r²SCAN gives the complex formed by a vacant zinc site and hydrogen in an interstitial position (Va<sub>Zn</sub>–H<sub>i</sub>) in InGaZnO<sub>4</sub> (P2/m, no. 10) (Ga and Zn ordered in rows, charge -1) a Bader charge of Ga (mean over 2 atoms 3.4 Å from the defect's centre) of 1.92 e, a Bader charge of Zn (one atom 3.4 Å from the defect's centre) of 1.34 e and a Bader charge of Ga (mean over 2 atoms 3.5 Å from the defect's centre) of 1.93 e.

r²SCAN gives the complex formed by a fluorine substitutional on oxygen and a vacant gallium site (FO–VGa) in β-Ga<sub>2</sub>O<sub>3</sub> (C2/m, no. 12) (charge -2, on the Ga site with 4 O at 1.84 to 1.87 Å, the Ga site with 4 O at 1.84 to 1.87 Å, the Ga site with 4 O at 1.84 to 1.87 Å and the O site with 3 Ga at 1.84 to 1.94 Å) a Bader charge of Ga (one atom 0.9 Å from the defect's centre) of 2.00 e, a Bader charge of O (mean over 3 atoms 1.6 Å from the defect's centre) of -1.32 e, a Bader charge of Ga (one atom 2.5 Å from the defect's centre) of 1.96 e, a Bader charge of O (one atom 2.5 Å from the defect's centre) of -1.29 e, a Bader charge of O (mean over 2 atoms 2.6 Å from the defect's centre) of -1.30 e and a Bader charge of O (one atom 2.7 Å from the defect's centre) of -1.32 e.

r2SCAN on r2SCAN+rVV10 geometries gives a Ga atom (bonded to 3 C, and to N of the surface) of intact adsorbed GaMe3 on AlN(0001) with 75% NH<sub>2</sub> and 25% NH<sub>3</sub> on the top-layer Al sites (coverage 1.00 per nm²) (remark: the slab has an unscreened polarization field) a Bader charge of Ga (ground state) of 1.28 e, a Bader charge of Ga (with the core hole, counting its charge) of 1.53 e and an adsorbate's gain of Bader electrons with the core hole (which overstates the charge transfer) of 0.18.

r²SCAN gives Ga substituting for Al at the (110) antiphase boundary in NiAl (Pm-3m, no. 221) (with a shift of 1/2[1-11], after sliding sideways from the ideal structure) a Bader charge of Ga (on the site nearest the fault plane) of 0.05 e, a distance from Ga to its nearest atom (on the site nearest the fault plane) of 2.463 Å, a Bader charge of Ga (far from the fault) of 0.18 e, a distance from Ga to its nearest atom (far from the fault) of 2.482 Å and a relaxation volume (far from the fault) of 0.3 Å³.